Simulation summary

At the B3LYP-D4/C-PCM level, the first transition state in the aqueous oxidation of the Si-H bond of SiH2(OH)-H by peracetic acid (3 further explicit waters, etchant at 1 mol/L, multistep oxidation; at this point: Si-O forms and 2 H transfers) shows a Si-H distance (bond to the leaving group) of 1.488 Å, a magnitude of the imaginary frequency of 556 cm-1, a Si-O distance (forming bond) of 1.980 Å and an angle between the forming bond and the bond to the leaving group of 78 degrees. According to B3LYP-D4/C-PCM, the first transition state in the aqueous cleavage of the Si-H bond of Si(SiH3)3-H (a cluster model of silicon) by HF2⁻ (1 further explicit water, etchant at 1 mol/L, associative path; at this point: Si-F forms) has a Si-H distance (bond to the leaving group) of 1.489 Å, a magnitude of the imaginary frequency of 72 cm-1, a Si-F distance (forming bond) of 2.039 Å and an angle between the forming bond and the bond to the leaving group of 83 degrees. At the B3LYP-D4/C-PCM level, the intermediate in the aqueous cleavage of the Si-H bond of SiH2(CH3)-H (a cluster model of hydrogen-rich SiC or SiCO) by F⁻ (3 further explicit waters, etchant at 1 mol/L, associative path; at this point: adduct) shows a Si-H distance (bond to the leaving group) of 1.576 Å, a Si-F distance (new bond) of 1.946 Å and an angle between the new bond and the bond to the leaving group of 175 degrees. At the B3LYP-D4/C-PCM level, the second transition state in the aqueous cleavage of the Si-H bond of SiH2(NH2)-H (a cluster model of hydrogen-rich nitride or polysilazane) by F⁻ (3 further explicit waters, etchant at 1 mol/L, associative path; at this point: H transfer) shows a Si-H distance (bond to the leaving group) of 1.490 Å and a magnitude of the imaginary frequency of 1037 cm-1. According to ωB97X-D3(BJ), the homogeneous gas-phase protolytic reaction between SiH2(CH3)2 and H2 producing SiH3CH3 and CH4 has a Si-H distance (new bond in the first product) of 1.49 Å, a Si-H Mayer bond order (new bond in the first product) of 0.95, a Hirshfeld charge on the Si in the first product of 0.31 e, a H-C distance (new bond in the second product) of 1.10 Å and a H-C Mayer bond order (new bond in the second product) of 1.00.